Simulation summary

cubic Y2O3, Ca–F complex (Ca_Y–F_O), charge +1, spin 1/2, on the Y site with 6 O at a mean 2.28 Å, about C1 symmetry, nucleus: O with 4 Y at 2.26 to 2.34 Å, 2.86 Å from the atom with the most spin by PBEsol on HSE06 geometries -> ¹⁷O A_iso -4.12 MHz, electron–nuclear dipolar coupling constant T for ¹⁷O (A∥ = A_iso + 2T) -12.9 MHz, ¹⁷O quadrupole coupling constant -1.51 MHz, Voronoi spin population of the atom 0.085 electrons
cuprite Cu2O, H interstitial, charge 0, D2d symmetry, local vibrational mode: the highest of 2 found about its light atoms by RPBE at r2SCAN's lattice -> harmonic wavenumber 1045 1/cm
HfC (Fm-3m), Re interstitial by PBEsol on r2SCAN geometries (remark: not checked against measurements) -> dissolution energy of Re, referenced to bulk Re 10.14 eV
α-cristobalite SiO2 (101) with silanol number α_OH = 4.9 nm⁻² (single silanols), O atom (in C3H8O2V; bonded to V) of the adsorbed product of the step O-VO(OiPr)2* → O-VHO(OiPr)* + Me2C=O (earlier: VO(OiPr)3 binds at O-H and loses OiPr as iPrOH), adsorbed at an areal density of 0.61/nm² by r2SCAN on r2SCAN+rVV10 geometries (remark: the product may have lower forms) -> ground-state QTAIM charge of O -0.74 e, Bader charge on O in the core-hole state, including the charge of the hole -0.46 e, ΔN_Bader of the adsorbate (core-hole state minus ground state, overestimates charge transfer) 0.26